Ba₃Ga₃In [C2/m, monoclinic] / r²SCAN / magnetic polarization J 0.020 T / spin polarisation P(EF) -3 %
In₂Na₂O₆Rh [C2/m, monoclinic] / r²SCAN / magnetic polarization J 0.081 T / spin polarisation P(EF) -100 %
ordered Zr₀.₇₅Ti₀.₂₅Co₂ [R3m, rhombohedral] / r²SCAN / magnetic polarization J 0.58 T / spin polarisation P(EF) 12 %
Fe2RuPt8 [C2/m] / r²SCAN / magnetic polarization J 0.82 T / spin polarisation P(EF) -20 %
Eu₃GdO₁₆V₄ [C222, orthorhombic] / r²SCAN / magnetic polarization J 0.38 T
Cs4La3PuS8 [R-3m] / r2SCAN+rVV10 / magnetic polarization J 0.11 T
CsNb₂O₈U [P3̄m1, trigonal] / r2SCAN+U / magnetic polarization J 0.044 T
Na₅O₆W [C2/m, monoclinic] / r²SCAN / magnetic polarization J 0.080 T / spin polarisation P(EF) -100 %